Computed values

Sn3GeO5 in P21, No. 4, (101) face by r2SCAN -> surface energy 0.17 J/m²
Nb15OsB16 in Cmm2, No. 35 by r2SCAN -> shear modulus 197 GPa, Young's modulus 476 GPa
SnW2O8 in P2/c, No. 13, (010) face by r2SCAN -> surface energy 0.41 J/m²
KSbTeO6 in Imma, (001) surface by r2SCAN -> surface energy 1.19 J/m²
Ca2GaAlO5 in Ima2, No. 46 by r2SCAN -> formation energy -2.96 eV per atom
HgMo6Se8 in R-3, No. 148 by r2SCAN -> formation energy -0.55 eV per atom
Pd8Zn2P in C2/m, No. 12 by r2SCAN -> volume 14.8 Å³ per atom
Ta2BS in P63/mmc, No. 194 by PBEsol -> volume 13.7 Å³ per atom
Pt3Sn2Sb4 in Pm, No. 6, (11-2) face by RPBE -> adsorption energy of O by RPBE 0.80 eV, adsorption energy of OH by RPBE -0.02 eV, adsorption energy of O less that of OH by RPBE 0.82 eV
MgBeSi2P4 in I-4 by the study of doping limits (r²SCAN, against HSE06's band edges) -> n-type doping limit below the conduction-band bottom -0.21 eV, p-type doping limit above the valence-band top 0.81 eV
L21 Mn2VSi by r2SCAN -> formation energy -0.40 eV per atom
Mg2ZnO3 in P-3m1, No. 164, C at an interstitial site (C(i)) by the study of a defect (r²SCAN, against HSE06's band edges) -> defect's formation energy in mid-gap, under the growth that favours it 6.04 eV, interstitial's formation energy in mid-gap, from its element 6.04 eV
Nb6Cu7 in R-3m, No. 166, (11-26) face by r2SCAN -> surface energy 2.21 J/m²
Y2Ni2Al in Immm, No. 71, (013) face by RPBE -> adsorption energy of CO by RPBE -2.52 eV
Ag2HgSiSe4 in P1, No. 1 by r2SCAN -> density 6.20 g/cm³, cohesive energy 2.95 eV/atom
BaNb2V2O11 in R-3m by an optimally tuned hybrid (PBE-based, with a spin-orbit correction) -> calculated excess of the least direct gap over the band gap, by the optimally tuned hybrid 0.00 eV